We ran the study of a defect (r2SCAN+rVV10, against HSE06's band edges) on V_S in RbLiBa₂Hg₂Se₂S₂F₂ (space group C2/m) and found that its defect formation enthalpy at mid-gap E_F under the growth conditions most favourable to the defect is 1.20 eV.

When the Li-Pt-Ag-Sn compound Li₇Pt₂Ag₉Sn₆ (space group Pmm2) is calculated with DFT-r2SCAN, the volume is 17.5 Å³/atom.

When Li₂HgCl₄ (lithium mercury chloride) (space group Cmmm) is calculated with r2SCAN+rVV10, the m_e* is 0.44 mₑ.

We ran DFT-r2SCAN on the Li-Au compound LiAu₅ (space group P6/mmm) and found that its net spin moment is 0.00 μB/atom.

When Zn₄V₂O₉ (zinc vanadium oxide) (space group P2₁) is calculated with DFT-HSE06, the net spin moment is 0.00 μB/atom.

We ran DFT-r2SCAN on RbNbO3 (space group P4mm) and found that its energy relative to the most stable decomposition products is 19 meV atom⁻¹.

When MnN (manganese nitride) (space group P4/mmm) is calculated with r2SCAN+U (remark: the magnetic order is undecided), the net spin moment is 0.21 μB/atom.

We ran DFT-r2SCAN on Zr2Ti2N3 (space group Cmmm) and found that its mass per unit volume is 6.18 g/cc, its energy relative to the most stable decomposition products is 15 meV atom⁻¹, its cohesive energy is 6.76 eV per atom and its N(E_F) is 0.47 per eV per atom.